Calculated properties

Crystal, Symmetry, Case, Functional, Mean separation ⟨d⟩ between carbon and its 3 closest neighbors [Å]
RuBC, Pmm2, "SL with (m, n) = (1, 1)", r2SCAN meta-GGA, 1.570